Computed values

Mg2PbSnSeTe3 (space group Pm, No. 6) was studied in r2SCAN+rVV10, where its reciprocal of the direction-averaged inverse hole effective mass equals 0.573 m0.
Within MACE-MPA-0 (machine-learned potential), PbSi7C2Ge6 (space group Imm2) (+0.8% uniaxial strain along [001]) is found to have a mean atomic volume of 19.5 Å3/atom.
Mo3SnSe8 (space group R-3, No. 148) was studied in PBEsol+DMFT, where its long-time d-shell moment in the paramagnet (maximum over sites) equals 1.166 μ_B, its largest instantaneous d-shell magnetic moment equals 2.099 μ_B and its mass enhancement factor equals 2.657.
Ba2SiO4 (space group Fddd) was studied in DFT (PBEsol), where its low-frequency dielectric constant equals 10.9.
Within DFT (PBEsol), BiCaS2Br (space group C2/m, No. 12) (biaxially strained by +2% in the (010) plane) (remark: without LO-TO splitting) is found to have a highest phonon wavenumber at q = 0 (without LO–TO splitting) of 290 cm⁻¹.
ZnCu3 (space group P4/mmm, No. 123) was studied in SOGGA11, where its mean atomic volume equals 13.3 Å3/atom.
Within DFT (r2SCAN), Ca4PAsI2 (space group P2/m, No. 10) is found to have an average ε∞ of 5.488 and a directionally averaged long-wavelength refractive index of 2.343.
D022 Al3V (biaxially strained by +0.5% in the (110) plane) was studied in HISS, where its lowest ω_opt(Γ) (< 0 if imaginary) equals 231.9 cm⁻¹.
Ba2SrBr5Cl (space group Cm, No. 8) was studied in DFT (PBEsol) (remark: doubtful), where its reciprocal of the direction-averaged inverse hole effective mass equals 0.885 m0.
In3CrNb2Hf6 (space group Cmmm, No. 65) was studied in DFT (PBEsol), where its polycrystalline P-wave velocity equals 4.099 km/s, its polycrystalline shear wave velocity equals 2.175 km/s and its Debye temperature from elastic constants equals 267.9 K.
Within DFT (PBEsol), SnIn2CdO6 (space group R-3, No. 148) (remark: doubtful) is found to have an average ε∞ of 4.921 and a directionally averaged long-wavelength refractive index of 2.218.
Within DFT-LDA, RhCr (space group Pmma, No. 51) (under 6 GPa pressure) is found to have an average DOS within approximately ±0.2 eV of the Fermi level of 0.994 states/eV per atom and a mean carrier speed at the Fermi energy of 3.542 10⁵ m/s.
Within DFT (r2SCAN), Ti2LaKO6 (space group C2/m, No. 12) (+2% [010] uniaxial strain) (remark: without LO-TO splitting) is found to have a highest phonon wavenumber at q = 0 (without LO–TO splitting) of 839 cm⁻¹.
chalcopyrite CuGaTe2 (space group I-42d) (+0.75% uniaxial strain along [001]) was studied in hybrid DFT (HSE06) (remark: without LO-TO splitting), where its highest phonon wavenumber at q = 0 (without LO–TO splitting) equals 209 cm⁻¹.
CuMgKSe2 (space group P2/c, No. 13) was studied in DD-r2SCANH, where its theoretical VBM–CBM gap equals 4.08 eV.
TiAgNaRb2Se4 (space group C222, No. 21) was studied in DFT (r2SCAN), where its mean atomic volume equals 31.6 Å3/atom.
Within hybrid DFT (HSE06), Cu3Hg2Zn (space group P-3m1, No. 164) is found to have a mean atomic volume of 15.4 Å3/atom.
Ir4As4Se3S (space group R3, No. 146) was studied in DFT (PBEsol), where its low-frequency dielectric constant equals 21.1.
Within DFT (PBEsol), BiZn3Ca3As2H3 (space group R3, No. 146) is found to have a reciprocal of the direction-averaged inverse hole effective mass of 0.383 m0, a Hill shear modulus of 34.25 GPa, an E_Hill of 84.70 GPa, an elastic modulus C11 of 125.2 GPa and an elastic modulus C12 of 45.22 GPa.
GaLi3 (space group Fm-3m, No. 225) (biaxially strained by -1.2% in the (110) plane) was studied in HSEsol, where its average DOS within approximately ±0.2 eV of the Fermi level equals 0.332 states/eV per atom, its mean carrier speed at the Fermi energy equals 9.599 10⁵ m/s, its energy relative to the unstrained structure equals 0.703 meV/atom and its average in-plane stress (σxx + σyy)/2 (tensile > 0) equals -0.803 GPa.
Within DFT (PBEsol), Al2Ga3Sb5 (space group R3m, No. 160) is found to have a lowest ω_opt(Γ) (< 0 if imaginary) of 31.79 cm⁻¹, an average lattice thermal conductivity at 300 K of 28.07 W/(m K), an in-plane (⊥ c) lattice thermal conductivity at 300 K of 29.30 W/(m K) and an average lattice thermal conductivity of the isotopically pure crystal at 300 K of 28.64 W/(m K).
Within r2SCAN+rVV10+SOC, Nb2WS2Se4 (space group P3m1, No. 156) is found to have a theoretical VBM–CBM gap of 0.00 eV.
Within LAK, MoTa (space group Fd-3m, No. 227) is found to have a formation enthalpy of -0.07 eV atom⁻¹.
RhIrMg4Ge2 (space group P-6m2, No. 187) was studied in r2SCAN-L, where its formation enthalpy equals -0.47 eV atom⁻¹.